DFT results

DFT (r2SCAN) predicts that AuLaMgPt in R3m has a reflectance at 450 nm of 36 %, a reflectance at 550 nm of 55 %, a reflectance at 633 nm of 55 % and a reflectance at 650 nm of 54 %.
DFT (r2SCAN) gives Bi₂Pt₃ in Ibam a reflectance at 450 nm of 52 %, a reflectance at 550 nm of 54 %, a reflectance at 633 nm of 58 % and a reflectance at 650 nm of 58 %.
DFT (r2SCAN) predicts that CuGaIrNi in Pmmm has a reflectance at 450 nm of 55 %, a reflectance at 550 nm of 56 %, a reflectance at 633 nm of 58 % and a reflectance at 650 nm of 59 %.
DFT (r2SCAN) predicts that Mn2CoInC in P4/mmm has a reflectance at 450 nm of 41 %, a reflectance at 550 nm of 38 %, a reflectance at 633 nm of 44 % and a reflectance at 650 nm of 46 %.
r2SCAN+rVV10 predicts that RbRhIrSb2 in I-4m2 has a reflectance at 450 nm of 38 %, a reflectance at 550 nm of 46 %, a reflectance at 633 nm of 43 % and a reflectance at 650 nm of 43 %.
DFT (r2SCAN) gives TcTlZr₂ in P4/mmm a reflectance at 450 nm of 57 %, a reflectance at 550 nm of 57 %, a reflectance at 633 nm of 59 % and a reflectance at 650 nm of 60 %.
DFT (r2SCAN) gives HfIrMoNb in F4̄3m a reflectance at 450 nm of 64 %, a reflectance at 550 nm of 57 %, a reflectance at 633 nm of 56 % and a reflectance at 650 nm of 57 %.
r2SCAN+rVV10 gives Bi₅TiY₃ in P6₃/mcm a reflectance at 450 nm of 52 %, a reflectance at 550 nm of 53 %, a reflectance at 633 nm of 56 % and a reflectance at 650 nm of 57 %.
DFT (r2SCAN) gives CoGe₄Pt in R3̄m a reflectance at 450 nm of 49 %, a reflectance at 550 nm of 52 %, a reflectance at 633 nm of 52 % and a reflectance at 650 nm of 52 %.
DFT (r2SCAN) predicts that HfIn₂Pt₉ in P4/mmm has a reflectance at 450 nm of 63 %, a reflectance at 550 nm of 62 %, a reflectance at 633 nm of 62 % and a reflectance at 650 nm of 61 %.
DFT (r2SCAN) gives Ca₂Ge₃Ir₄Sb in P4̄m2 a reflectance at 450 nm of 45 %, a reflectance at 550 nm of 55 %, a reflectance at 633 nm of 60 % and a reflectance at 650 nm of 61 %.
r2SCAN+rVV10 predicts that Ag₂Ba₅N₂ in C2/m has a reflectance at 450 nm of 35 %, a reflectance at 550 nm of 36 %, a reflectance at 633 nm of 37 % and a reflectance at 650 nm of 37 %.